Simulation summary

crystal & space group & functional & result \\
\hline
monoclinic O₆Si₂Sn & C2/c, no. 15 & DFT-r2SCAN & electron Fröhlich coupling constant 1.92; e⁻ polaron binding energy 151 meV; polaron effective mass m*p (electron) 0.72 mₑ; Fröhlich α (holes) 6.91; mean longitudinal optical phonon energy 77 meV \\
orthorhombic O₃SnSr & Pnma, no. 62 & DFT-r2SCAN & electron Fröhlich coupling constant 1.74; e⁻ polaron binding energy 107 meV; polaron effective mass m*p (electron) 0.50 mₑ; mean longitudinal optical phonon energy 60 meV \\
monoclinic AlPSe₄ & C2/c, no. 15 & r2SCAN+rVV10 and r2SCAN & electron Fröhlich coupling constant 0.571; e⁻ polaron binding energy 26 meV; polaron effective mass m*p (electron) 0.86 mₑ; Fröhlich α (holes) 0.830; binding energy E_pol of a hole polaron 37 meV; polaron-renormalized hole effective mass 2.1 mₑ \\
monoclinic O₄Y₂ & C2/m, no. 12 & DFT-r2SCAN & electron Fröhlich coupling constant 3.14; e⁻ polaron binding energy 220 meV; polaron effective mass m*p (electron) 3.1 mₑ; mean longitudinal optical phonon energy 67 meV \\
3R β-CuSCN & R3m & DFT-r2SCAN & electron Fröhlich coupling constant 1.20; e⁻ polaron binding energy 22 meV; polaron effective mass m*p (electron) 1.5 mₑ; Fröhlich α (holes) 0.903; binding energy E_pol of a hole polaron 17 meV; polaron-renormalized hole effective mass 1.1 mₑ \\
BaSbF7 & P-1 & DFT-r2SCAN & electron Fröhlich coupling constant 6.70; mean longitudinal optical phonon energy 30 meV \\
tetragonal AgCuIn₂S₄ & I4̄2m, no. 121 & DFT-r2SCAN & electron Fröhlich coupling constant 0.196; e⁻ polaron binding energy 6.6 meV; polaron effective mass m*p (electron) 0.090 mₑ; Fröhlich α (holes) 0.539; binding energy E_pol of a hole polaron 18 meV; mean longitudinal optical phonon energy 33 meV \\
monoclinic As₃Ba₂Mg₂ & C2/m, no. 12 & r2SCAN+rVV10 and r2SCAN & electron Fröhlich coupling constant 1.13; e⁻ polaron binding energy 26 meV; polaron effective mass m*p (electron) 0.77 mₑ; Fröhlich α (holes) 1.21; binding energy E_pol of a hole polaron 27 meV; polaron-renormalized hole effective mass 0.85 mₑ \\
RbPrTe4 & P4/nbm & r2SCAN+rVV10 and r2SCAN & electron Fröhlich coupling constant 0.858; e⁻ polaron binding energy 13 meV; polaron effective mass m*p (electron) 0.64 mₑ; Fröhlich α (holes) 0.776; binding energy E_pol of a hole polaron 12 meV; polaron-renormalized hole effective mass 0.46 mₑ \\
rhombohedral CsS₂Tm & R3̄m, no. 166 & r2SCAN+rVV10 and r2SCAN & electron Fröhlich coupling constant 1.79; e⁻ polaron binding energy 61 meV; polaron effective mass m*p (electron) 0.66 mₑ; Fröhlich α (holes) 2.33; binding energy E_pol of a hole polaron 79 meV; polaron-renormalized hole effective mass 1.4 mₑ \\
half-Heusler BiLaPd & - & r2SCAN+rVV10 and r2SCAN & electron Fröhlich coupling constant 0.116; e⁻ polaron binding energy 2.0 meV; polaron effective mass m*p (electron) 0.43 mₑ; Fröhlich α (holes) 0.076; binding energy E_pol of a hole polaron 1.3 meV; polaron-renormalized hole effective mass 0.24 mₑ \\
orthorhombic Ca₂In₂O₅ & Pnma, no. 62 & DFT-r2SCAN & electron Fröhlich coupling constant 1.76; e⁻ polaron binding energy 102 meV; polaron effective mass m*p (electron) 0.52 mₑ; Fröhlich α (holes) 3.84; binding energy E_pol of a hole polaron 228 meV; mean longitudinal optical phonon energy 57 meV \\